CuFeI2Cl2 (C2); HSE06; maximum absolute site-projected moment within Fe spheres 3.82 μ_B; maximum absolute site-projected moment within I spheres 0.13 μ_B; maximum absolute site-projected moment within Cl spheres 0.12 μ_B
La2Cu2O5 (P42/m); HSE06; maximum absolute site-projected moment within Cu spheres 0.67 μ_B; maximum absolute site-projected moment within O spheres 0.16 μ_B
monoclinic PbCu(SO4)(OH)2 (P21/m, monoclinic); HSE06; maximum absolute site-projected moment within Cu spheres 0.75 μ_B; vs experimental value: PbCu(SO4)(OH)2 (phase not stated): ordered moment = 0.5 μB (single crystal, for Cu, 1.7 K, approximate; incommensurate helical structure, neutron diffraction)
tetragonal Ba2BiCu3O6 (P4/mmm, tetragonal); HSE06; maximum absolute site-projected moment within Cu spheres 0.68 μ_B